First-principles data

Task: estimate the SevenNet-0 (machine-learned potential) result for orthorhombic Ta4V2MnCo5 [Amm2].
Answer: transverse speed of sound in a polycrystal 1.958 km/s and elastic Debye temperature 277.6 K

Task: estimate the LAK result for the (001) surface of β-PtO2 [Pnnm] (7.9 Å film) (remark: doubtful: it includes the strain energy of another functional's geometry).
Answer: surface energy 2.57 J/m2

Task: estimate the DFT-HSE06 result for the (0001) surface of AuAl [P63/mcm] (4.8 Å film) (remark: doubtful: it includes the strain energy of another functional's geometry).
Answer: surface energy 1.01 J/m2

Q: What does DFT-r2SCAN give for Al4Ga3B3P8As2 [Cm]?
A: The hole mass (harmonic mean over directions) is 0.334 m_e and the energy of mixing from Al2Ga3P4As and Al2B3P4As in the R3m structure is 48.10 meV/atom.

Task: estimate the HSE03 result for a neutral F vacancy (3-fold site) in BaLaF5 [C2/c] (28-atom cell).
Answer: calculated widest gap near the Fermi level 6.539 eV, calculated gap between filled and empty levels 1.284 eV, net spin moment of the cell 1 μB and largest spin moment on one atom 0.073 μB

Task: estimate the rMS-RPBEl result for Cr at the vanadium position (Cr_V) in rhombohedral Ta2V3Mo [R-3m] (substituted fraction x = 1/12) (remark: doubtful: the average over energy may be far from the value at the Fermi level itself, and can even change the other way).
Answer: density of states within about 0.4 eV of the Fermi level 0.622 states/eV per atom

Task: estimate the DFT-HSE06 result for the neutral Te self-interstitial (Te_i) in triclinic TaMo3Se4Te4 [P1] (supercell of 24 atoms) (remark: doubtful: the cells may differ in a second way, such as a distortion that only some of them made, so their differences needn't come from the stated change).
Answer: density of states within about 0.4 eV of the Fermi level 0.171 states/eV per atom

Task: estimate the DFT-PBEsol result for a neutral N vacancy defect (VN) (site 1 of 5) in monoclinic Hf8CN7 [P2/m] (supercell of 32 atoms).
Answer: density of states within about 0.4 eV of the Fermi level 0.251 states/eV per atom

Q: What does MS-B86bl give for a neutral Zr vacancy defect (VZr) in hexagonal ZrNi2Zn3 [P6/mmm] (36-atom supercell, elemental reference states) (remark: doubtful: it includes the strain energy of another functional's geometry)?
A: The formation energy is 4.46 eV.

Q: What does AM05 give for β-Cu2V2O7 [C2/c] (remark: not the ground state; doubtful: the run may have ended in a false, metastable or unconverged electronic or spin state)?
A: The net magnetic moment is 0.00 μB/atom.

Task: estimate the DFT-PBEsol result for a neutral Ba vacancy defect (VBa) (next to 2 Ag and 1 Au) in rhombohedral Ba8AuAg3 [R-3m] (supercell of 24 atoms).
Answer: density of states within about 0.4 eV of the Fermi level 1.000 states/eV per atom

Task: estimate the AM05 result for Co substituting for Au (site 4 of 4) in Au9CuIn2 [P4/mmm] (1 in 18) (remark: doubtful).
Answer: net spin moment of the cell 1.424 μB

Q: What does DFT-PBEsol give for orthorhombic FeNi4Al3 [Cmmm] (remark: not the ground state)?
A: The density is 6.691 g/cm³, the mean distance to the nearest neighbour is 2.449 Å, the lattice constant a is 5.757 Å, the lattice constant b is 8.007 Å, the lattice constant c is 4.001 Å and the mean distance from Fe to its 8 nearest neighbours is 2.468 Å.

Q: What does HISS give for trigonal TiTaNb [P3m1]?
A: The density of states within about 0.4 eV of the Fermi level is 1.013 states/eV per atom.

Task: estimate the DFT-r2SCAN result for rock-salt NpSe.
Answer: volume 25.3 Å³/atom

Task: estimate the DFT (LDA) result for tetragonal MgHfPt2Sb2 [I-42d] (remark: doubtful: it includes the strain energy of another functional's geometry).
Answer: formation energy -0.88 eV/atom